formula  symmetry  system  functional  remark  result
alpha-aluminum(III) oxide  R-3c, No. 167  lithium-on-aluminum substitution (Li_Al), charge -1, spin 1/2, about C1 symmetry, nucleus: O with 3 Al at 1.80 to 1.86 Å and 1 Li at 2.23 Å, 2.69 Å from the atom with the most spin  r2SCAN on HSE06 geometries  in a test radical the isotropic part was over 25% off the all-electron value  isotropic hyperfine interaction with the oxygen-17 nucleus -4.81 MHz; electron–nuclear dipolar coupling constant T for ¹⁷O (A∥ = A_iso + 2T) -5.85 MHz
tetragonal rutile tin(IV) oxide  -  rhodium-on-tin substitution (Rh_Sn), charge +1, spin 1, about D2h symmetry, nucleus: Sn with 6 O at 2.05 to 2.14 Å, 3.72 Å from the atom with the most spin, mean of 4 alike  HSE06  the isotropic part lacks core polarization  a_iso(¹¹⁹Sn) 26.2 MHz; anisotropic ¹¹⁹Sn hyperfine coupling constant b (A∥ = a + 2b) -0.85 MHz
indium monophosphide  -  ruthenium-on-indium substitution (Ru_In), total spin moment of 1 μB in the 0 charge state and 2 μB in the -1 charge state  HSE06  such values missed their lab check  emission FWHM at 0 K for hole capture in charge state -1 0.14 eV
interstitial O in amorphous In-Ga-Zn oxide (In:Ga:Zn = 1:3:2)  -  at a site where it rests at charge 0 as a peroxide ion, with O bonded to Ga at 1.94 Å, Ga at 2.12 Å, and O bonded to Zn at 2.02 Å, Ga at 2.16 Å, Zn at 2.19 Å  r2SCAN  a learned potential made the glass; not checked against measurements, and a related check on crystals missed; a single hole may be bound too weakly; one site in one model; a lower form of another sort isn't counted  E_CBM - E(−1/0) 1.53 eV; E_CBM - E(−2/−1) 1.55 eV; E(−1/0) - E_VBM 0.09 eV; E(−2/−1) - E_VBM 0.08 eV
moly disilicide  -  (3 3 -2) free surface, C11b structure, unreconstructed step edge on a vicinal of (110), 3rd-lowest-energy termination (PBEsol, μ at the midpoint between the pure-element limits), minimum coordination 5 on Mo, 1 Si atom per period missing compared with bulk and terraces  PBEsol  not checked against measurements  E_surf (chemical potentials midway between the pure elements' limits) 2.85 J m-2
cubic Y2O3  Ia-3  Al on Y's site next to interstitial O, charge -2, C1 symmetry, local vibrational mode: the 3rd highest of 5, mainly a stretch of O-Al  r2SCAN  its lab check passed, but had no case like this  change in harmonic vibrational frequency on ¹⁸O labelling of one ¹⁶O lying 1.80 Å from the Al of the defect -16.4 1/cm
single Ag adatom on monolayer WSe2 under 1.5% of biaxial tension  -  -  rev-vdW-DF2  the same calculation in r2SCAN+rVV10 missed its lab check on barriers  ΔE_hop, easy direction 0.060 eV
bare buckled-dimer Si(100), p(2×2) cell, following sulfur adsorption to 13.5 × 10¹⁴ cm⁻²  -  reaction H2S(g) → S(surface) + H2(g), 1.18 nm² slab cell  rev-vdW-DF2//r2SCAN+rVV10  r2SCAN+rVV10 missed its lab check on metals; a rebuilt layer, which a real surface needn't reach  mean differential reaction energy over the range from zero to this coverage -1.30 eV
(Sr, Ti)-codoped w-GaN with Sr on 25% and Ti on 25% of cation sites  -  fully relaxed Ga24Sr12Ti12N48 supercell, one special quasi-random structure  PBEsol  not checked against measurements  thickness-extensional coupling factor squared, k_t² 5.2 %
monoclinic HfO2(010) between TiN(001) electrodes  -  Al on Ti's site (0.4 Å outside the electrode's outer plane; nearest its centre are Al at 0.0 Å, O at 1.8 Å and N at 2.0 Å) in a stack  PBEsol on r2SCAN geometries  atoms' shifts narrowly missed their lab check; one small model of the interface; the stack has a lower, rebuilt form  initial-state O 1s binding energy shift due to the defect, for a single atom 1.8 Å from the defect centre -0.05 eV; defect-induced N 1s BE shift without final-state effects (mean of 2 atoms 2.0 Å from the defect center) -0.25 eV; defect-induced N 1s BE shift without final-state effects (mean of 2 atoms 2.1 Å from the defect center) -0.20 eV; initial-state N 1s binding energy shift due to the defect, for a single atom 2.5 Å from the defect centre -0.29 eV; defect-induced Ti 2p BE shift without final-state effects (mean of 2 atoms 2.9 Å from the defect center) 0.09 eV; initial-state Ti 2p binding energy shift due to the defect, for a single atom 3.0 Å from the defect centre 0.05 eV
reactant complex for gas-phase abstraction from WF6 by GeH3 to give WF5 and GeH3F  -  multiplicity = 2  ωB97X-D3(BJ)  -  entropy difference ΔS vs. free reactants (298 K, 1 bar) -84.0 J/(mol K); net Hirshfeld charge on the first reactant moiety 0.02 e; N_α − N_β on the first reactant fragment 0.01
O vacancy plus Cl close to the interface between amorphous SiO2 and β-phase Ga2O3(-201)  -  1.0 Å on the β-Ga2O3 side of interface 1  HSE06  one site in one model; not checked against measurements  passivation reaction energy (negative if exothermic) exchanging atoms with Cl2 molecules (Fermi level at mid-gap of β-Ga2O3) -1.00 eV; passivation reaction energy (negative if exothermic) from HCl, releasing 1/2 H2 (Fermi level at mid-gap of β-Ga2O3) -0.02 eV
polar orthorhombic hafnium(IV) oxide  Pca21, No. 29  titanium-zirconium pair (Ti_Hf–Zr_Hf), charge -1, spin 1/2, about C1 symmetry, nucleus: Zr with 7 O at 2.04 to 2.30 Å, part of the defect, 3.73 Å from the atom with the most spin  DD-PBE0 on HSE06 geometries  not checked against measurements; the electron may be partly the host's own  ⁹¹Zr nuclear quadrupole coupling constant (NQCC) -22.3 MHz
aqueous-phase oxidation of GeH2(OH)-SGeH3 (a model cluster for GeS2) with H2O2 at the Ge-S bond  -  3 further explicit waters, etchant at 1 mol/L, a second alternative to the lowest path found, multistep oxidation  LC-ωPBE-D3(BJ)/SMD//B3LYP-D4  this method missed its lab check; rough, as a constrained structure stands in for a saddle  Gibbs free energy barrier at 25 °C (largest rise from the reactants or any preceding minimum) 188.8 kJ/mol
C_O accompanied by added H near the interface of an a-SiO2 layer on a-InGaZnO4 (model #2)  -  distance from interface 2 into the amorphous InGaZnO4: 3.4 Å  r2SCAN  one site in one model; one charge is only metastable; the glass itself may hold the carrier; the passivant doesn't stay bonded at the defect; includes a wider rearrangement of the stack; an unsure charge correction; the same calculation in HSE06 missed its lab check  E_t − E_v (+7/-1), a-InGaZnO4 1.58 eV
vitreous Hf2Si2O5N2  -  reaction Si-N + H2 → Si-H + H-N of one molecule with one Si-N bond, at one 1.68 Å bond picked for a low transition state, with the attacked Si bonded to 2 O and 2 N, and the leaving N to 2 Si and 1 Hf at angles of 121° and 128° to the bond  rev-vdW-DF2 on r2SCAN+rVV10 geometries  barely checked against measurements; a learned potential made the glass; other bonds change too; probably about 0.2 eV too low, to judge by coupled cluster on molecules; the search is unsure in glasses with a metal; the attacked bond doesn't fully break  reaction barrier measured from the free molecule and the empty glass 1.53 eV
nickel disilicide  Fm-3m, No. 225  platinum atoms randomly occupying nickel lattice sites, 2.9 defects per 100 lattice sites, i.e. 9% of the Ni sublattice  PBEsol  -  shortest Pt–Pt distance 3.86 angstrom; shortest Pt–Ni distance 3.80 angstrom; shortest Pt–Si distance 2.43 angstrom; shortest Ni–Ni distance 3.73 angstrom; shortest Ni–Si distance 2.31 angstrom; shortest Si–Si distance 2.53 angstrom
single-silanol-terminated (101) surface of α-cristobalite SiO2 with a hydroxyl density of 4.9 nm⁻²  -  etch step (*O)3SiF + H2O(g) → (*O)2SiF(OH) + *OH (H2O breaking the Si-O back bond; biaxially strained by -4%), A_cell = 1.50 nm²  transition-state theory on rev-vdW-DF2//r2SCAN+rVV10  r2SCAN+rVV10 missed its lab check on barriers  decadic logarithm of the barrier-crossing frequency per vacant site in s⁻¹ from the gas at 1 Torr and 25 °C -15.7; decadic logarithm of the barrier-crossing frequency per vacant site in s⁻¹ from the gas at 1 Torr and 250 °C -8.2; decadic logarithm of the barrier-crossing frequency per vacant site in s⁻¹ from the gas at 1 Torr and 600 °C -4.1; log base 10 of the per-second reaction rate constant of the adsorbed species at 25 °C -15.5; log base 10 of the per-second reaction rate constant of the adsorbed species at 250 °C -3.8; log base 10 of the per-second reaction rate constant of the adsorbed species at 600 °C 2.4
(V_N + F) near the interface of GaN(0001) with overlying Al2O3  -  0.9 Å deep in GaN, interface 2, N-face (000-1) GaN/Al2O3  HSE06  one site in one model; not checked against measurements  E_b(F) at constant q = +2 (vs. free F atom, E_b > 0 means bound) 6.23 eV; E_b(F) at constant q = +1 (vs. free F atom, E_b > 0 means bound) 3.75 eV; E_b(F) at constant q = 0 (vs. free F atom, E_b > 0 means bound) 4.95 eV; F removal energy referenced to the free atom at E_F = (E_c + E_v)/2 of GaN (positive if bound) 5.36 eV; binding energy relative to an isolated F atom with the Fermi level at the conduction band minimum of GaN (positive = bound) 4.73 eV
product complex of the gas-phase protolysis Cu(P(CH3)3)(acac) + HCl → Cu(P(CH3)3)Cl + Hacac  -  singlet; Hacac: acetylacetone (enol), acac: acetylacetonate  ωB97X-D3(BJ)  -  hydrogen–oxygen distance for the bond that the reaction forms 1.01 angstrom; Mayer bond order of the H–O bond formed in the reaction 0.84
amorphous In-Ga-Zn oxide (In:Ga:Zn = 1:1:2)  -  In atom (bonded to 5 O; 3.66 Å from the defect) at an O vacancy (charge +2; the missing O was bonded to 4 Zn; nearest metals Zn at 1.9 Å, Zn at 2.2 Å, Zn at 2.4 Å, Zn at 2.7 Å and Zn at 2.9 Å)  r2SCAN  such values missed their lab check, which had only other elements; a learned potential made the glass  quadrupole coupling constant C_Q of ¹¹⁵In 207 MHz; EFG tensor asymmetry 0.66
Ge(111), with one H on each top Ge atom  -  etch step (*Ge)Ge(OH)3 + H2O(g) → *GeH + Ge(OH)4(g) (H2O breaking the last Ge-Ge back bond), 1.25 nm² cell  r2SCAN+rVV10  its k-points omit Γ, so the gap may be too wide  slab HOMO energy vs. vacuum before the reaction step -4.81 eV; vacuum-referenced lowest unoccupied eigenvalue of the slab prior to the step -3.32 eV; highest occupied energy level of the slab relative to vacuum after the reaction step and removal of any gaseous product -4.69 eV
ZrO2:(Ca,Mo) in the polar Pca2₁ phase, on 6.25% and 6.25% of cation sites respectively  -  zero pressure, single Zr28Ca2Mo2O64 SQS realization, uniform (no nucleation or domain walls) switching via Pbcm with through-plane O displacement past the cations  r2SCAN+rVV10  -  mean distance moved by the anions relative to the cations 0.714 angstrom; path-averaged Z* per anion -2.00 e
the reaction WOCl4* → WCl4* + O* on Si-terminated tetragonal WSi2(112) precovered with 6.4 Cl per nm²  -  1.24 nm² cell  harmonic transition-state theory on optB88-vdW//rev-vdW-DF2  the same calculation in rev-vdW-DF2 missed its lab check on clean surfaces' barriers; the surface itself rearranges; the layer has a lower arrangement that the search missed; the saddle has no imaginary mode on a rigid slab; the layer rearranges into a higher form than its reference, and a lower one may exist; may include a further rebuilding of the surface; DFT didn't follow the whole path; the saddle is mainly another motion than the bond's breaking; may be too fast, as any rise to the separated fragments isn't counted  log10 of the rate constant of the forward reaction in s⁻¹ at 200 °C -5.1; log10 of the rate constant of the forward reaction in s⁻¹ at 300 °C -2.2; log10 of the rate constant of the forward reaction in s⁻¹ at 400 °C -0.2